Relaxed structures from a DFT study of these cases:
- a 2-atom Ni cluster on bare CoSi2(111), ending in a Si-Co-Si trilayer
- a single Ni adatom on bare CoSi2(111), ending in a Si-Co-Si trilayer
- a 3-atom Ni cluster on bare CoSi2(111), ending in a Si-Co-Si trilayer
- a 4-atom Ni cluster on bare CoSi2(111), ending in a Si-Co-Si trilayer
- a 5-atom Ni cluster on bare CoSi2(111), ending in a Si-Co-Si trilayer
- a 6-atom Ni cluster on bare CoSi2(111), ending in a Si-Co-Si trilayer

They can include metastable forms and reference structures, such as a clean host or a free molecule. Learned potentials proposed many of the starting structures, and made any amorphous part.

A slab (Co27Ni6Si54, net moment 3.4 μB), relaxed in r2SCAN+rVV10 with the first 27 atoms held:
87
Lattice="11.2586 0 0 -5.6293 9.7502 0 0 0 26.1" pbc="T T F"
Si 0 0 2
Si 3.753 0 2
Si 7.506 0 2
Si -1.876 3.25 2
Si 1.876 3.25 2
Si 5.629 3.25 2
Si -3.753 6.5 2
Si 0 6.5 2
Si 3.753 6.5 2
Co 0 2.167 2.766
Co 3.753 2.167 2.766
Co 7.506 2.167 2.766
Co -1.876 5.417 2.766
Co 1.876 5.417 2.766
Co 5.629 5.417 2.766
Co -3.753 8.667 2.766
Co 0 8.667 2.766
Co 3.753 8.667 2.766
Si 1.876 1.083 3.532
Si 5.629 1.083 3.532
Si 9.382 1.083 3.532
Si 0 4.333 3.532
Si 3.753 4.333 3.532
Si 7.506 4.333 3.532
Si -1.876 7.584 3.532
Si 1.876 7.584 3.532
Si 5.629 7.584 3.532
Si -0.012 2.165 5.036
Si 3.753 2.179 5.034
Si 7.508 2.184 5.034
Si -1.897 5.416 5.033
Si 1.876 5.42 5.037
Si 5.637 5.408 5.034
Si -3.749 8.661 5.035
Si -0.003 8.665 5.037
Si 3.745 8.67 5.036
Co 1.873 1.087 5.839
Co 5.632 1.099 5.819
Co -0.021 4.335 5.819
Co 5.632 7.574 5.818
Co 9.367 1.093 5.86
Co 3.76 4.34 5.86
Co 7.501 4.337 5.893
Co -1.883 7.574 5.86
Co 1.873 7.587 5.867
Si 11.245 0.008 6.608
Si 1.877 3.26 6.609
Si -1.882 9.744 6.609
Si 9.365 3.243 6.679
Si 5.62 3.268 6.679
Si -3.746 6.501 6.679
Si -0.004 6.513 6.658
Si 3.738 6.501 6.659
Si 1.876 9.748 6.661
Si 5.641 1.086 8.021
Si -0.016 4.358 8.021
Si 5.607 7.572 8.02
Si 1.87 1.088 8.104
Si 9.366 1.076 8.149
Si 3.743 4.351 8.15
Si -1.869 7.582 8.148
Si 7.5 4.337 8.193
Si 1.871 7.587 8.158
Co 3.771 0.014 8.916
Co 1.847 3.269 8.916
Co 5.623 9.727 8.916
Co 7.491 0.017 8.992
Co -1.866 3.233 9.016
Co 5.6 3.25 9.015
Co -3.751 6.529 9.015
Co -0.013 6.492 8.99
Co 3.762 6.503 8.993
Si -0.054 2.08 9.749
Si 7.518 2.191 9.691
Si 3.692 2.256 9.743
Si -1.91 5.428 9.686
Si 5.629 5.394 9.688
Si 1.912 5.482 9.677
Si 0.027 8.601 9.681
Si -3.655 8.676 9.75
Si 3.671 8.675 9.672
Ni 5.562 1.049 10.269
Ni 0.056 4.303 10.27
Ni 5.623 7.659 10.269
Ni 0.733 0.283 11.102
Ni 3.142 0.502 11.104
Ni 1.745 2.474 11.102

A slab (Co27Ni6Si54, net moment 3 μB), relaxed in r2SCAN+rVV10 with the first 27 atoms held:
87
Lattice="11.2586 0 0 -5.6293 9.7502 0 0 0 26.1" pbc="T T F"
Si 0 0 2
Si 3.753 0 2
Si 7.506 0 2
Si -1.876 3.25 2
Si 1.876 3.25 2
Si 5.629 3.25 2
Si -3.753 6.5 2
Si 0 6.5 2
Si 3.753 6.5 2
Co 0 2.167 2.766
Co 3.753 2.167 2.766
Co 7.506 2.167 2.766
Co -1.876 5.417 2.766
Co 1.876 5.417 2.766
Co 5.629 5.417 2.766
Co -3.753 8.667 2.766
Co 0 8.667 2.766
Co 3.753 8.667 2.766
Si 1.876 1.083 3.532
Si 5.629 1.083 3.532
Si 9.382 1.083 3.532
Si 0 4.333 3.532
Si 3.753 4.333 3.532
Si 7.506 4.333 3.532
Si -1.876 7.584 3.532
Si 1.876 7.584 3.532
Si 5.629 7.584 3.532
Si 0.013 2.171 5.036
Si 3.732 2.167 5.037
Si 7.504 2.168 5.028
Si -1.885 5.417 5.05
Si 1.873 5.41 5.049
Si 5.627 5.414 5.038
Si -3.75 8.683 5.037
Si -0.012 8.667 5.038
Si 3.755 8.672 5.031
Co 5.612 1.091 5.824
Co 9.391 1.091 5.827
Co 1.873 7.591 5.842
Co 5.631 7.597 5.82
Co 1.869 1.089 5.89
Co 0.001 4.324 5.857
Co 3.748 4.324 5.863
Co 7.491 4.322 5.866
Co -1.886 7.598 5.853
Si 7.498 0.009 6.607
Si -0.011 6.499 6.612
Si 3.744 6.495 6.61
Si 7.508 6.493 6.642
Si -0.001 0.01 6.669
Si 3.738 0 6.676
Si -1.884 3.269 6.662
Si 1.873 3.259 6.681
Si 5.615 3.259 6.676
Si 5.625 1.085 8.033
Si 9.376 1.092 8.034
Si 5.647 7.594 8.025
Si -1.904 7.59 8.146
Si 1.877 7.61 8.117
Si 1.857 1.07 8.193
Si -0.017 4.321 8.155
Si 3.762 4.338 8.161
Si 7.488 4.325 8.159
Co 7.501 0.04 8.925
Co -0.014 6.498 8.922
Co 3.775 6.522 8.917
Co 5.608 3.227 9.022
Co 9.37 3.248 8.998
Co 1.878 3.274 9.004
Co 7.49 6.5 8.96
Co -1.87 9.745 9.01
Co 5.59 9.736 9.028
Si -1.892 5.423 9.548
Si 0.034 2.199 9.686
Si 3.694 2.18 9.709
Si 5.649 5.342 9.672
Si 1.887 5.426 9.663
Si -0.038 8.609 9.737
Si -3.73 8.672 9.673
Si 3.699 8.663 9.848
Si 7.486 2.328 9.853
Ni 5.652 1.062 10.28
Ni 9.334 1.118 10.279
Ni 5.6 7.515 10.278
Ni 0.729 6.863 11.118
Ni 3.106 6.891 11.123
Ni 1.801 9.005 11.122

A slab (Co27Ni6Si54, net moment 3.1 μB), relaxed in r2SCAN+rVV10 with the first 27 atoms held:
87
Lattice="11.2586 0 0 -5.6293 9.7502 0 0 0 26.1" pbc="T T F"
Si 0 0 2
Si 3.753 0 2
Si 7.506 0 2
Si -1.876 3.25 2
Si 1.876 3.25 2
Si 5.629 3.25 2
Si -3.753 6.5 2
Si 0 6.5 2
Si 3.753 6.5 2
Co 0 2.167 2.766
Co 3.753 2.167 2.766
Co 7.506 2.167 2.766
Co -1.876 5.417 2.766
Co 1.876 5.417 2.766
Co 5.629 5.417 2.766
Co -3.753 8.667 2.766
Co 0 8.667 2.766
Co 3.753 8.667 2.766
Si 1.876 1.083 3.532
Si 5.629 1.083 3.532
Si 9.382 1.083 3.532
Si 0 4.333 3.532
Si 3.753 4.333 3.532
Si 7.506 4.333 3.532
Si -1.876 7.584 3.532
Si 1.876 7.584 3.532
Si 5.629 7.584 3.532
Si 0.002 2.18 5.033
Si 3.732 2.179 5.04
Si 7.507 2.175 5.033
Si -1.881 5.419 5.045
Si 1.866 5.408 5.033
Si 5.621 5.423 5.047
Si -3.762 8.67 5.047
Si -0.007 8.661 5.033
Si 3.75 8.668 5.021
Co 5.612 1.093 5.829
Co 9.387 1.091 5.823
Co 1.873 7.575 5.823
Co 1.864 1.09 5.865
Co -0.008 4.338 5.864
Co 3.741 4.341 5.865
Co 7.5 4.328 5.855
Co -1.875 7.591 5.855
Co 5.608 7.595 5.858
Si 3.728 0.001 6.639
Si 7.504 0.001 6.582
Si 5.616 3.271 6.639
Si 7.492 6.508 6.615
Si 0 0.001 6.663
Si -1.884 3.265 6.657
Si 1.864 3.257 6.658
Si -0.017 6.499 6.657
Si 3.752 6.499 6.663
Si 5.685 1.051 8.027
Si 9.337 1.078 8.018
Si 1.859 7.625 8.018
Si 7.501 4.33 8.149
Si -1.876 7.589 8.149
Si 5.6 7.6 8.149
Si 1.856 1.08 8.155
Si -0.028 4.35 8.154
Si 3.746 4.353 8.154
Co 7.49 6.509 8.902
Co 1.878 9.749 8.931
Co 3.768 0.005 8.955
Co 11.225 0.008 9.001
Co 5.632 3.234 8.955
Co 9.365 3.243 8.99
Co 1.852 3.264 8.976
Co -0.003 6.519 8.991
Co 3.729 6.525 9.001
Si -1.901 5.431 9.541
Si 5.619 5.428 9.52
Si -3.768 8.67 9.52
Si 3.643 2.23 9.638
Si 0.072 2.221 9.706
Si 1.865 5.326 9.706
Si 7.498 2.259 9.882
Si -0.084 8.627 9.886
Si 3.837 8.618 9.936
Ni 9.447 1.133 10.247
Ni 1.867 7.502 10.246
Ni 5.489 1.164 10.266
Ni 2 9.678 11.226
Ni 6.745 1.828 12.073
Ni -0.087 9.501 12.077

A slab (Co27Ni6Si54, net moment 4.1 μB), relaxed in r2SCAN+rVV10 with the first 27 atoms held:
87
Lattice="11.2586 0 0 -5.6293 9.7502 0 0 0 26.1" pbc="T T F"
Si 0 0 2
Si 3.753 0 2
Si 7.506 0 2
Si -1.876 3.25 2
Si 1.876 3.25 2
Si 5.629 3.25 2
Si -3.753 6.5 2
Si 0 6.5 2
Si 3.753 6.5 2
Co 0 2.167 2.766
Co 3.753 2.167 2.766
Co 7.506 2.167 2.766
Co -1.876 5.417 2.766
Co 1.876 5.417 2.766
Co 5.629 5.417 2.766
Co -3.753 8.667 2.766
Co 0 8.667 2.766
Co 3.753 8.667 2.766
Si 1.876 1.083 3.532
Si 5.629 1.083 3.532
Si 9.382 1.083 3.532
Si 0 4.333 3.532
Si 3.753 4.333 3.532
Si 7.506 4.333 3.532
Si -1.876 7.584 3.532
Si 1.876 7.584 3.532
Si 5.629 7.584 3.532
Si -0.009 2.167 5.038
Si 3.754 2.179 5.045
Si 7.5 2.181 5.045
Si -1.897 5.418 5.033
Si 1.877 5.423 5.036
Si 5.633 5.408 5.034
Si -3.75 8.662 5.037
Si -0.003 8.669 5.046
Si 3.747 8.67 5.035
Co 1.873 1.082 5.832
Co 5.626 1.098 5.846
Co -0.021 4.339 5.811
Co 5.629 7.573 5.819
Co 9.371 1.089 5.852
Co 3.758 4.346 5.855
Co 7.497 4.344 5.882
Co -1.89 7.575 5.854
Co 1.879 7.587 5.862
Si 11.246 0.007 6.611
Si 1.878 3.256 6.598
Si -0.007 6.522 6.648
Si -1.876 9.749 6.62
Si 7.493 0.008 6.65
Si 9.359 3.244 6.66
Si 5.618 3.256 6.669
Si -3.75 6.504 6.679
Si 3.738 6.5 6.665
Si -0.013 4.361 8.008
Si 5.606 7.58 8.023
Si 1.863 1.095 8.101
Si 5.624 1.092 8.138
Si 9.384 1.085 8.143
Si -1.873 7.567 8.146
Si 3.724 4.355 8.152
Si 7.503 4.352 8.185
Si 1.875 7.572 8.157
Co 1.834 3.276 8.906
Co -1.869 9.744 8.924
Co 5.627 9.725 8.921
Co 7.504 0.013 8.956
Co -1.861 3.249 8.986
Co 5.593 3.26 8.984
Co -3.763 6.533 9.02
Co -0.007 6.487 8.973
Co 3.766 6.508 9.005
Si 7.487 2.179 9.574
Si 0.008 8.671 9.57
Si -0.056 2.083 9.737
Si 3.716 2.182 9.653
Si -1.918 5.438 9.688
Si 5.628 5.386 9.712
Si 1.918 5.478 9.696
Si 3.665 8.687 9.701
Si -3.66 8.676 9.774
Ni 0.04 4.314 10.254
Ni 5.617 7.659 10.269
Ni 1.751 2.531 11.108
Ni 0.689 0.302 11.159
Ni 3.009 0.533 11.151
Ni 1.77 1.217 12.983

A slab (Co27Ni6Si54, net moment 2.4 μB), relaxed in r2SCAN+rVV10 with the first 27 atoms held:
87
Lattice="11.2586 0 0 -5.6293 9.7502 0 0 0 26.1" pbc="T T F"
Si 0 0 2
Si 3.753 0 2
Si 7.506 0 2
Si -1.876 3.25 2
Si 1.876 3.25 2
Si 5.629 3.25 2
Si -3.753 6.5 2
Si 0 6.5 2
Si 3.753 6.5 2
Co 0 2.167 2.766
Co 3.753 2.167 2.766
Co 7.506 2.167 2.766
Co -1.876 5.417 2.766
Co 1.876 5.417 2.766
Co 5.629 5.417 2.766
Co -3.753 8.667 2.766
Co 0 8.667 2.766
Co 3.753 8.667 2.766
Si 1.876 1.083 3.532
Si 5.629 1.083 3.532
Si 9.382 1.083 3.532
Si 0 4.333 3.532
Si 3.753 4.333 3.532
Si 7.506 4.333 3.532
Si -1.876 7.584 3.532
Si 1.876 7.584 3.532
Si 5.629 7.584 3.532
Si -0.002 2.165 5.04
Si 3.748 2.163 5.024
Si 7.509 2.163 5.02
Si -1.867 5.428 5.029
Si 1.865 5.427 5.031
Si 5.63 5.415 5.021
Si -3.754 8.665 5.029
Si 0.003 8.654 5.028
Si 3.748 8.668 5.029
Co 5.631 1.072 5.832
Co 3.747 4.34 5.841
Co 7.512 4.336 5.836
Co 5.623 7.571 5.841
Co 1.885 1.078 5.865
Co 9.369 1.08 5.867
Co -0.003 4.341 5.865
Co -1.875 7.593 5.873
Co 1.878 7.589 5.886
Si 5.631 3.243 6.622
Si -0.002 0.009 6.66
Si -1.863 3.241 6.673
Si 1.861 3.243 6.666
Si -3.737 6.507 6.67
Si -0.002 6.507 6.692
Si 3.736 6.506 6.684
Si -1.881 9.749 6.695
Si 1.881 9.746 6.7
Si 5.631 1.092 8.041
Si 3.779 4.326 8.044
Si 7.493 4.328 8.042
Si 5.625 7.586 8.052
Si 1.873 1.071 8.158
Si 9.38 1.076 8.16
Si -0.007 4.324 8.156
Si -1.887 7.605 8.17
Si 1.892 7.597 8.187
Co 5.632 3.234 8.949
Co 3.76 0.027 9.035
Co 7.497 0.02 9.044
Co 1.882 3.241 8.981
Co 9.372 3.242 8.999
Co -3.75 6.502 9
Co -0.005 6.518 9.002
Co 3.759 6.489 9.044
Co 5.625 9.731 8.969
Si 0.001 2.153 9.555
Si 1.767 5.442 9.695
Si 5.68 5.396 9.72
Si -1.8 5.453 9.697
Si -0.004 8.619 9.717
Si -3.716 8.703 9.68
Si 3.716 8.714 9.692
Si 3.638 2.108 9.908
Si 7.619 2.103 9.925
Ni 5.627 1.107 10.291
Ni 3.615 4.333 10.29
Ni 7.593 4.323 10.294
Ni 5.615 7.616 10.319
Ni 5.574 3.443 11.276
Ni 4.788 5.787 11.667

A slab (Co27Ni6Si54, net moment 3.2 μB), relaxed in r2SCAN+rVV10 with the first 27 atoms held:
87
Lattice="11.2586 0 0 -5.6293 9.7502 0 0 0 26.1" pbc="T T F"
Si 0 0 2
Si 3.753 0 2
Si 7.506 0 2
Si -1.876 3.25 2
Si 1.876 3.25 2
Si 5.629 3.25 2
Si -3.753 6.5 2
Si 0 6.5 2
Si 3.753 6.5 2
Co 0 2.167 2.766
Co 3.753 2.167 2.766
Co 7.506 2.167 2.766
Co -1.876 5.417 2.766
Co 1.876 5.417 2.766
Co 5.629 5.417 2.766
Co -3.753 8.667 2.766
Co 0 8.667 2.766
Co 3.753 8.667 2.766
Si 1.876 1.083 3.532
Si 5.629 1.083 3.532
Si 9.382 1.083 3.532
Si 0 4.333 3.532
Si 3.753 4.333 3.532
Si 7.506 4.333 3.532
Si -1.876 7.584 3.532
Si 1.876 7.584 3.532
Si 5.629 7.584 3.532
Si 0.009 2.177 5.025
Si 3.732 2.178 5.035
Si 7.512 2.173 5.03
Si -1.874 5.415 5.038
Si 1.872 5.404 5.024
Si 5.627 5.419 5.039
Si -3.756 8.668 5.039
Si -0.003 8.658 5.03
Si 3.756 8.665 5.017
Co 5.616 1.091 5.835
Co 9.395 1.089 5.83
Co 1.878 7.569 5.83
Co 1.869 1.086 5.873
Co 0 4.333 5.872
Co 3.747 4.338 5.873
Co 7.507 4.325 5.86
Co -1.868 7.586 5.86
Co 5.618 7.59 5.862
Si 7.502 6.503 6.639
Si 1.883 9.746 6.6
Si -1.874 3.261 6.681
Si 1.875 3.251 6.686
Si 5.626 3.267 6.658
Si -0.009 6.493 6.681
Si 3.761 6.495 6.681
Si -5.621 9.746 6.682
Si -1.893 9.745 6.658
Si 5.693 1.046 8.039
Si 9.349 1.071 8.03
Si 1.871 7.618 8.03
Si 1.865 1.075 8.165
Si -0.017 4.343 8.164
Si 3.754 4.347 8.165
Si 7.51 4.327 8.156
Si -1.869 7.583 8.157
Si 5.614 7.592 8.156
Co 7.502 6.502 8.927
Co 1.886 9.745 8.949
Co 3.778 -0.001 8.973
Co 5.642 3.229 8.972
Co 9.376 3.24 9.015
Co 1.861 3.259 9.005
Co 0.005 6.511 9.016
Co 3.743 6.52 9.017
Co 5.607 9.749 9.017
Si 5.631 5.421 9.548
Si -3.756 8.662 9.548
Si -1.891 5.425 9.572
Si 0.087 2.211 9.737
Si 3.652 2.225 9.665
Si 1.881 5.319 9.737
Si 7.507 2.253 9.907
Si -0.074 8.622 9.911
Si 3.847 8.612 9.959
Ni 9.458 1.125 10.256
Ni 5.5 1.158 10.281
Ni 1.878 7.497 10.256
Ni 2.006 9.674 11.252
Ni 6.749 1.827 12.098
Ni -0.084 9.499 12.102

A slab (Co27Ni6Si54, net moment 3.2 μB), relaxed in r2SCAN+rVV10 with the first 27 atoms held:
87
Lattice="11.2586 0 0 -5.6293 9.7502 0 0 0 26.1" pbc="T T F"
Si 0 0 2
Si 3.753 0 2
Si 7.506 0 2
Si -1.876 3.25 2
Si 1.876 3.25 2
Si 5.629 3.25 2
Si -3.753 6.5 2
Si 0 6.5 2
Si 3.753 6.5 2
Co 0 2.167 2.766
Co 3.753 2.167 2.766
Co 7.506 2.167 2.766
Co -1.876 5.417 2.766
Co 1.876 5.417 2.766
Co 5.629 5.417 2.766
Co -3.753 8.667 2.766
Co 0 8.667 2.766
Co 3.753 8.667 2.766
Si 1.876 1.083 3.532
Si 5.629 1.083 3.532
Si 9.382 1.083 3.532
Si 0 4.333 3.532
Si 3.753 4.333 3.532
Si 7.506 4.333 3.532
Si -1.876 7.584 3.532
Si 1.876 7.584 3.532
Si 5.629 7.584 3.532
Si -0.004 2.164 5.016
Si 3.756 2.159 5.029
Si 7.509 2.168 5.037
Si -1.885 5.427 5.023
Si 1.872 5.424 5.028
Si 5.65 5.429 5.033
Si -3.748 8.654 5.024
Si -0.001 8.666 5.037
Si 3.755 8.669 5.037
Co 1.875 1.07 5.829
Co -0.013 4.339 5.828
Co 3.768 4.342 5.832
Co 5.622 1.086 5.86
Co 9.394 1.09 5.861
Co 7.513 4.337 5.872
Co -1.876 7.583 5.872
Co 1.875 7.576 5.86
Co 5.634 7.588 5.873
Si 7.51 0.003 6.641
Si 1.871 3.247 6.596
Si 5.646 3.245 6.656
Si 9.374 3.245 6.678
Si -3.751 6.502 6.684
Si -0.001 6.511 6.68
Si 3.756 6.517 6.658
Si -1.868 9.743 6.68
Si 5.621 9.745 6.68
Si 1.881 1.121 8.028
Si 0.034 4.319 8.025
Si 3.69 4.298 8.033
Si 5.623 1.083 8.153
Si 9.396 1.092 8.152
Si 7.517 4.325 8.162
Si -1.857 7.593 8.162
Si 1.873 7.579 8.154
Si 5.625 7.597 8.165
Co 7.51 0.003 8.928
Co 1.87 3.248 8.943
Co 0.009 0.02 9.015
Co 3.748 0.009 9.012
Co -1.855 3.248 9.012
Co 5.606 3.251 8.969
Co -3.737 6.511 9.002
Co 0.011 6.49 9.015
Co 3.737 6.478 8.975
Si 7.509 2.162 9.546
Si 3.75 8.672 9.548
Si 0.015 8.675 9.571
Si -1.964 5.462 9.732
Si 5.731 5.475 9.664
Si -3.758 8.572 9.733
Si 3.826 2.121 9.899
Si 1.874 5.499 9.926
Si -0.089 2.115 9.954
Ni -0.079 4.374 10.248
Ni 1.875 1 10.254
Ni 3.883 4.405 10.276
Ni 1.755 3.19 11.246
Ni 3.847 2.983 12.092
Ni 2.677 5.07 12.116

A slab (Co27Ni6Si54, net moment 2.6 μB), relaxed in r2SCAN+rVV10 with the first 27 atoms held:
87
Lattice="11.2586 0 0 -5.6293 9.7502 0 0 0 26.1" pbc="T T F"
Si 0 0 2
Si 3.753 0 2
Si 7.506 0 2
Si -1.876 3.25 2
Si 1.876 3.25 2
Si 5.629 3.25 2
Si -3.753 6.5 2
Si 0 6.5 2
Si 3.753 6.5 2
Co 0 2.167 2.766
Co 3.753 2.167 2.766
Co 7.506 2.167 2.766
Co -1.876 5.417 2.766
Co 1.876 5.417 2.766
Co 5.629 5.417 2.766
Co -3.753 8.667 2.766
Co 0 8.667 2.766
Co 3.753 8.667 2.766
Si 1.876 1.083 3.532
Si 5.629 1.083 3.532
Si 9.382 1.083 3.532
Si 0 4.333 3.532
Si 3.753 4.333 3.532
Si 7.506 4.333 3.532
Si -1.876 7.584 3.532
Si 1.876 7.584 3.532
Si 5.629 7.584 3.532
Si 0.002 2.141 5.029
Si 3.751 2.15 5.031
Si 7.506 2.169 5.045
Si -1.884 5.418 5.03
Si 1.876 5.415 5.022
Si 5.631 5.415 5.023
Si -3.746 8.678 5.036
Si -0.013 8.679 5.031
Si 3.771 8.678 5.021
Co -0.003 4.31 5.814
Co 3.753 4.32 5.836
Co 1.885 7.605 5.812
Co 5.638 7.583 5.847
Co 1.879 1.087 5.902
Co 5.621 1.08 5.874
Co 9.392 1.069 5.87
Co 7.497 4.356 5.871
Co -1.877 7.583 5.875
Si 9.36 3.242 6.646
Si 0.006 6.494 6.59
Si 3.752 6.493 6.604
Si 0.006 0.006 6.701
Si 7.502 0.015 6.67
Si 1.878 3.247 6.678
Si 5.639 3.246 6.68
Si -3.739 6.508 6.702
Si -1.875 9.744 6.699
Si -0.021 4.307 8.025
Si 1.905 7.573 8.016
Si 3.752 4.349 8.051
Si 5.57 7.558 8.053
Si 1.87 1.135 8.205
Si 5.636 1.091 8.172
Si 9.375 1.084 8.166
Si 7.501 4.354 8.169
Si -1.827 7.551 8.167
Co 9.363 3.263 8.947
Co 0.123 6.416 8.889
Co 11.257 0 9.025
Co 5.627 3.27 9.001
Co 1.867 3.36 9.039
Co -3.745 6.528 9.034
Co 3.703 6.469 8.96
Co -1.875 9.74 9.013
Co 1.87 9.726 8.996
Si 7.505 2.16 9.55
Si -0.029 2.126 9.653
Si 3.755 2.11 9.679
Si -1.928 5.445 9.72
Si -3.698 8.72 9.704
Si -0.078 8.678 9.763
Si 5.731 5.375 9.867
Si 3.762 8.778 9.873
Ni -0.079 4.295 10.301
Ni 3.789 4.293 10.318
Ni 1.853 7.628 10.28
Ni 5.673 7.612 10.273
Si 1.832 5.384 10.487
Ni -0.244 6.612 11.107
Ni 3.788 6.532 11.255

A slab (Co27Ni6Si54, net moment 0.8 μB), relaxed in RPBE with the first 27 atoms held:
87
Lattice="11.2586 0 0 -5.6293 9.7502 0 0 0 26.1" pbc="T T F"
Si 0 0 2
Si 3.753 0 2
Si 7.506 0 2
Si -1.876 3.25 2
Si 1.876 3.25 2
Si 5.629 3.25 2
Si -3.753 6.5 2
Si 0 6.5 2
Si 3.753 6.5 2
Co 0 2.167 2.766
Co 3.753 2.167 2.766
Co 7.506 2.167 2.766
Co -1.876 5.417 2.766
Co 1.876 5.417 2.766
Co 5.629 5.417 2.766
Co -3.753 8.667 2.766
Co 0 8.667 2.766
Co 3.753 8.667 2.766
Si 1.876 1.083 3.532
Si 5.629 1.083 3.532
Si 9.382 1.083 3.532
Si 0 4.333 3.532
Si 3.753 4.333 3.532
Si 7.506 4.333 3.532
Si -1.876 7.584 3.532
Si 1.876 7.584 3.532
Si 5.629 7.584 3.532
Si 0 8.655 5.047
Si -0.001 2.165 5.061
Si 3.748 2.166 5.054
Si 7.511 2.167 5.053
Si -1.862 5.423 5.067
Si 1.862 5.421 5.069
Si 5.63 5.412 5.059
Si -3.75 8.673 5.061
Si 3.749 8.673 5.06
Co 1.882 1.092 5.936
Co 5.63 1.067 5.888
Co 9.376 1.09 5.935
Co 3.746 4.335 5.922
Co 7.516 4.335 5.92
Co -1.871 7.596 5.937
Co 1.871 7.596 5.94
Co 5.628 7.575 5.902
Co -0.002 4.321 5.96
Si 5.631 3.239 6.728
Si 0 0.012 6.761
Si 3.742 0.005 6.788
Si 7.516 0.004 6.789
Si -1.874 3.243 6.802
Si 1.872 3.247 6.802
Si -3.734 6.506 6.766
Si -0.001 6.495 6.788
Si 3.733 6.506 6.769
Si 5.63 1.08 8.138
Si 3.77 4.32 8.197
Si 7.492 4.324 8.196
Si 5.631 7.596 8.162
Si 1.867 1.082 8.268
Si 9.395 1.079 8.266
Si -0.005 4.302 8.303
Si -1.885 7.618 8.274
Si 1.882 7.62 8.278
Co 5.634 3.193 9.095
Co -3.74 6.508 9.128
Co -0.002 6.497 9.132
Co 3.74 6.508 9.13
Co 5.631 9.739 9.119
Co 3.75 0.06 9.173
Co 7.512 0.067 9.18
Co 1.928 3.232 9.198
Co 9.321 3.224 9.202
Si 0.001 2.159 9.781
Si 5.631 5.406 9.757
Si -1.801 5.453 9.876
Si 1.799 5.455 9.876
Si -0.002 8.57 9.877
Si -3.699 8.71 9.864
Si 3.703 8.711 9.864
Si 3.659 2.125 10.232
Si 7.607 2.121 10.274
Ni 5.631 0.999 10.479
Ni 5.63 7.623 10.513
Ni 3.692 4.4 10.602
Ni 7.566 4.397 10.608
Ni 5.625 3.189 11.477
Ni 5.632 5.559 11.916

A slab (Co27Ni6Si54, net moment 1.6 μB), relaxed in RPBE with the first 27 atoms held:
87
Lattice="11.2586 0 0 -5.6293 9.7502 0 0 0 26.1" pbc="T T F"
Si 0 0 2
Si 3.753 0 2
Si 7.506 0 2
Si -1.876 3.25 2
Si 1.876 3.25 2
Si 5.629 3.25 2
Si -3.753 6.5 2
Si 0 6.5 2
Si 3.753 6.5 2
Co 0 2.167 2.766
Co 3.753 2.167 2.766
Co 7.506 2.167 2.766
Co -1.876 5.417 2.766
Co 1.876 5.417 2.766
Co 5.629 5.417 2.766
Co -3.753 8.667 2.766
Co 0 8.667 2.766
Co 3.753 8.667 2.766
Si 1.876 1.083 3.532
Si 5.629 1.083 3.532
Si 9.382 1.083 3.532
Si 0 4.333 3.532
Si 3.753 4.333 3.532
Si 7.506 4.333 3.532
Si -1.876 7.584 3.532
Si 1.876 7.584 3.532
Si 5.629 7.584 3.532
Si -0.004 2.164 5.047
Si 3.752 2.158 5.057
Si 7.507 2.163 5.062
Si -1.89 5.426 5.057
Si 1.869 5.423 5.056
Si 5.65 5.43 5.063
Si -3.753 8.65 5.061
Si -0.003 8.667 5.057
Si 3.751 8.671 5.06
Co 1.871 1.069 5.904
Co 5.618 1.084 5.917
Co 9.395 1.09 5.92
Co -0.015 4.337 5.9
Co 3.768 4.343 5.887
Co 7.508 4.327 5.944
Co -1.87 7.585 5.947
Co 1.872 7.579 5.913
Co 5.621 7.59 5.949
Si 7.51 0.006 6.745
Si 1.877 3.251 6.703
Si 11.252 0 6.794
Si 5.63 3.241 6.763
Si 9.378 3.245 6.789
Si 0.004 6.503 6.786
Si 3.741 6.505 6.765
Si 7.504 6.501 6.774
Si -1.875 9.749 6.789
Si 3.703 4.306 8.149
Si 1.874 1.131 8.165
Si 5.631 1.074 8.245
Si 9.384 1.086 8.248
Si 0.036 4.309 8.159
Si 1.869 7.603 8.237
Si 7.5 4.303 8.277
Si -1.839 7.596 8.282
Si 5.591 7.593 8.283
Co 7.511 0.008 9.076
Co 5.556 3.225 9.129
Co 1.891 3.267 9.067
Co 3.668 6.446 9.138
Co -3.744 6.509 9.119
Co -0.008 0.029 9.171
Co 3.752 0.032 9.165
Co -1.855 3.231 9.164
Co 0.054 6.479 9.168
Si 7.489 2.161 9.751
Si 5.714 5.471 9.811
Si 0.022 8.679 9.768
Si 3.733 8.659 9.757
Si -1.969 5.46 9.883
Si -3.768 8.567 9.89
Si -0.087 2.118 10.212
Si 3.886 2.072 10.303
Si 1.862 5.571 10.375
Ni 1.874 0.989 10.479
Ni -0.091 4.38 10.472
Ni 3.891 4.406 10.553
Ni 1.816 3.226 11.458
Ni 3.932 2.938 12.405
Ni 2.709 5.15 12.45
